DFT results

atomic N adsorbed on bare α-quartz SiO2(0001), closed by siloxane bridges (coverage 0.70 per nm², reacted: NO (with O from the surface, on Si)) was studied in HSE06-D3//r2SCAN+rVV10 (remark: not checked against measurements; other products may be lower), where its energy change on reactive adsorption of the gas-phase molecule (negative if exothermic) equals -0.45 eV.

Within ωB97M-V//r2SCAN+rVV10, atomic H on mono-Cl-terminated Si(111) (coverage 0.87 per nm², reacted: HCl (with Cl from the surface, unbound)) (remark: not checked against measurements; other products may be lower) is found to have an energy change on reactive adsorption of the gas-phase molecule (negative if exothermic) of -0.53 eV.

adsorbed HBr on a bare monoclinic HfO2 (001) surface (coverage 0.95 per nm², reacted: split into Br (on Hf) and H (on O), 1 Br-H bond opened) was studied in ωB97M-V//r2SCAN+rVV10 (remark: not checked against measurements; the surface is metastable, as it has a lower form), where its energy change on reactive adsorption of the gas-phase molecule (negative if exothermic) equals -3.13 eV.